Calculated properties

With HSE06 on r2SCAN+rVV10 geometries, we obtain for an NbOI2-type monolayer of TaOClBr (Cl above, Br below) (relaxed from a polar start) (remark: not checked against measurements; it has no polar well) a step in the planar-averaged electrostatic potential, upper vacuum minus lower of -0.447 V. With rev-vdW-DF2, we obtain for a Bi₂Se₃ monolayer on a polar α-In₂Se₃ monolayer (1×1 on 1×1 supercell, polar layer strained to match, polarization pointing away from Bi₂Se₃, which sits on the sixfold-coordinated side) (remark: not checked against measurements) a step in the planar-averaged electrostatic potential, upper vacuum minus lower of -0.997 V. With HSE06-D3(BJ) on r2SCAN+rVV10 geometries, we obtain for monolayer GaSe-type AlSe on a polar monolayer of α-In2Se3-type Ga2Se3 (1×1 on 1×1 cells, the polar layer strained to fit, the polar layer's dipole towards GaSe-type AlSe, which lies on its fourfold side) (remark: not checked against measurements) a step in the planar-averaged electrostatic potential, upper vacuum minus lower of 1.366 V.